Simulation summary

tantalum nitride in No. 187, WC-type, [0001] tension under a constant hydrostatic tensile stress of 2 GPa, other stress components relaxed, stress and strain relative to the hydrostatic state by r²SCAN (remark: past the first instability in r2SCAN) → strain enthalpy (at 32.5% tensile strain) 1707.6 meV/atom, strain enthalpy (at 35% tensile strain) 1899.8 meV/atom, strain enthalpy (at 37.5% tensile strain) 2088.0 meV/atom